With HSE06 on r2SCAN geometries, we obtain for a Ga atom (bonded to 4 O; 2.04 Å from the defect) at an O vacancy (charge 0; the missing O was bonded to 2 In, 1 Ga and 1 Zn; nearest metals In at 1.9 Å, Zn at 2.0 Å, Ga at 2.0 Å, In at 2.1 Å and Zn at 3.3 Å) in amorphous-phase InGaZnO4 (remark: such values missed their lab check; a learned potential made the glass) a quadrupole coupling C_Q of ⁷¹Ga of 16.7 MHz. With r2SCAN, we obtain for a Ga atom (bonded to 4 O; 3.57 Å from the defect) at an O vacancy holding one H (charge +1; as H on metal; the missing O was bonded to 2 Ga and 2 Zn; nearest metals Zn at 1.8 Å, Zn at 2.0 Å, Ga at 2.5 Å, Zn at 3.0 Å and Ga at 3.0 Å) in amorphous Ga-Zn oxide (Ga:Zn = 1:1) (remark: such values missed their lab check; a learned potential made the glass) a quadrupole coupling C_Q of ⁷¹Ga of -13.2 MHz and a field-gradient asymmetry η of 0.73. With LAK on r2SCAN geometries, we obtain for a Ga atom (bonded to 4 O at 1.80 to 1.88 Å) in amorphous 4:2:3 indium-gallium-zinc oxide (defect-free, melt-quenched sample 3) (remark: such values missed their lab check; a learned potential made the glass; the sign means little, as η is near 1) a quadrupole coupling C_Q of ⁷¹Ga of 15.5 MHz. Calculations on a Ga atom (bonded to 4 O; 2.65 Å from the defect) at interstitial H (charge -1; as H on metal; nearest metals In at 1.8 Å, Ga at 2.6 Å, Zn at 2.7 Å, Zn at 2.7 Å and In at 2.7 Å) in amorphous 2:1:1 indium-gallium-zinc oxide with r2SCAN (remark: such values missed their lab check; a learned potential made the glass; usually not the lowest form at this charge; includes a lasting rearrangement of the glass; the sign means little, as η is near 1) yield a quadrupole coupling C_Q of ⁷¹Ga of -12.6 MHz and a field-gradient asymmetry η of 0.97. With LAK on r2SCAN geometries, we obtain for a Ga atom (bonded to 4 O; 2.79 Å from the defect) at interstitial H (charge -1; as a hydroxyl; nearest metals Zn at 2.4 Å, In at 2.7 Å, In at 2.8 Å, Ga at 2.8 Å and Ga at 3.0 Å) in amorphous 1:3:2 indium-gallium-zinc oxide (remark: such values missed their lab check; a learned potential made the glass; it may ionize in a larger cell; metals trap two of the electrons, and in HSE06 such forms are almost never as stable as charge +1) a quadrupole coupling C_Q of ⁷¹Ga of 31.6 MHz. With r2SCAN, we obtain for a Ga atom (bonded to 4 O; 3.59 Å from the defect) at an O vacancy holding one H (charge +1; as H on metal; the missing O was bonded to 1 Ga and 3 Zn; nearest metals Zn at 1.7 Å, Zn at 1.9 Å, Zn at 2.2 Å, Ga at 2.9 Å and Zn at 2.9 Å) in amorphous In-Ga-Zn oxide (In:Ga:Zn = 1:3:6) (remark: such values missed their lab check; a learned potential made the glass) a quadrupole coupling C_Q of ⁷¹Ga of 11.6 MHz and a field-gradient asymmetry η of 0.14. Calculations on a Ga atom (with a share of the trapped electrons; neighbours O at 1.84, 1.90 and 1.96 Å; nearest metal In at 2.68 Å; 4.01 Å from the defect) at interstitial H (charge -1; as a hydroxyl; nearest metals In at 2.5 Å, Ga at 2.5 Å, In at 2.6 Å, In at 2.6 Å and In at 2.9 Å) in amorphous In-Ga mixed oxide with a molar In-to-Ga ratio of 2:1 with r2SCAN (remark: such values missed their lab check; a learned potential made the glass; it may ionize in a larger cell; metals trap two of the electrons, and in HSE06 such forms are almost never as stable as charge +1; includes a lasting rearrangement of the glass; the sign means little, as η is near 1) yield a quadrupole coupling C_Q of ⁷¹Ga of -15.4 MHz and a field-gradient asymmetry η of 0.90. Calculations on a Ga atom (with a share of the trapped electrons; neighbours O at 1.84, 1.88 and 1.91 Å; nearest metal In at 2.86 Å; 1.61 Å from the defect) at an O vacancy holding one H (charge -1; as H on metal; the missing O was bonded to 3 In; nearest metals Ga at 1.6 Å, In at 2.1 Å, In at 2.1 Å, In at 2.2 Å and In at 3.9 Å) in amorphous 10:1:1 indium-gallium-zinc oxide with LAK on r2SCAN geometries (remark: such values missed their lab check; a learned potential made the glass; it may ionize in a larger cell; metals trap two of the electrons, and in HSE06 such forms are almost never as stable as charge +1; the sign means little, as η is near 1) yield a quadrupole coupling C_Q of ⁷¹Ga of -12.6 MHz and a field-gradient asymmetry η of 0.94. Calculations on a Ga atom (bonded to 4 O at 1.78 to 1.92 Å) in amorphous 1:1:4 indium-gallium-zinc oxide (defect-free, melt-quenched sample 3) with HSE06 on r2SCAN geometries (remark: such values missed their lab check; a learned potential made the glass) yield a quadrupole coupling C_Q of ⁷¹Ga of -24.2 MHz. With LAK on r2SCAN geometries, we obtain for a Ga atom (bonded to 6 O; 3.94 Å from the defect) at an O vacancy holding one H (charge +1; as H on metal; the missing O was bonded to 3 In and 1 Ga; nearest metals Ga at 1.9 Å, In at 2.2 Å, In at 2.5 Å, In at 2.8 Å and In at 3.2 Å) in amorphous In-Ga mixed oxide with a molar In-to-Ga ratio of 1:1 (remark: such values missed their lab check; a learned potential made the glass) a quadrupole coupling C_Q of ⁷¹Ga of -15.2 MHz. With r2SCAN, we obtain for a Ga atom (neighbours O at 1.84, 1.93, 2.10, 2.15 and 2.26 Å; H at 1.68 Å; nearest metal Ga at 2.93 Å; 1.68 Å from the defect) at interstitial H (charge -1; as H on metal; nearest metals Ga at 1.7 Å, Ga at 2.0 Å, Ga at 2.2 Å, Ga at 2.7 Å and Ga at 2.9 Å) in amorphous Ga-Zn mixed oxide with a molar Ga-to-Zn ratio of 5:1 (remark: such values missed their lab check; a learned potential made the glass; usually not the lowest form at this charge) a quadrupole coupling C_Q of ⁷¹Ga of -29.7 MHz and a field-gradient asymmetry η of 0.68. Calculations on a Ga atom (bonded to 4 O; 3.56 Å from the defect) (the higher in coupling of 2 such) at an O vacancy holding one H (charge +1; as H on metal; the missing O was bonded to 1 In and 2 Ga; nearest metals Ga at 2.1 Å, Ga at 2.4 Å, In at 2.7 Å, Zn at 3.2 Å and Zn at 3.2 Å) in amorphous In-Ga-Zn oxide (In:Ga:Zn = 2:1:2) with r2SCAN (remark: such values missed their lab check; a learned potential made the glass; the sign means little, as η is near 1) yield a quadrupole coupling C_Q of ⁷¹Ga of 16.7 MHz and a field-gradient asymmetry η of 0.97. With r2SCAN, we obtain for a Ga atom (bonded to 4 O at 1.87 to 1.91 Å) in amorphous-phase Ga2O3 (defect-free, melt-quenched sample 4) (remark: such values missed their lab check; a learned potential made the glass) a quadrupole coupling C_Q of ⁷¹Ga of -17.7 MHz and a field-gradient asymmetry η of 0.52. With LAK on r2SCAN geometries, we obtain for a Ga atom (bonded to 4 O; 3.52 Å from the defect) at an O vacancy holding one H (charge +1; as H on metal; the missing O was bonded to 1 In and 2 Ga; nearest metals Ga at 1.7 Å, In at 2.2 Å, Ga at 2.4 Å, Ga at 2.7 Å and Ga at 3.5 Å) in amorphous In-Ga oxide (In:Ga = 3:1) (remark: such values missed their lab check; a learned potential made the glass) a quadrupole coupling C_Q of ⁷¹Ga of -13.8 MHz. With HSE06 on r2SCAN geometries, we obtain for a Ga atom (bonded to 4 O; 3.49 Å from the defect) at an O vacancy (charge +2; the missing O was bonded to 1 In and 2 Ga; nearest metals In at 1.8 Å, Ga at 1.9 Å, Ga at 2.2 Å, Ga at 3.5 Å and Zn at 3.7 Å) in amorphous In-Ga-Zn oxide (In:Ga:Zn = 1:2:1) (remark: such values missed their lab check; a learned potential made the glass; includes a lasting rearrangement of the glass) a quadrupole coupling C_Q of ⁷¹Ga of -22.1 MHz. With LAK on r2SCAN geometries, we obtain for a Ga atom (bonded to 6 O; 3.69 Å from the defect) at interstitial H (charge +1; as a hydroxyl; nearest metals Ga at 2.3 Å, Zn at 2.5 Å, Ga at 2.5 Å, Ga at 2.5 Å and Zn at 2.8 Å) in amorphous 1:4:1 indium-gallium-zinc oxide (remark: such values missed their lab check; a learned potential made the glass) a quadrupole coupling C_Q of ⁷¹Ga of 11.5 MHz.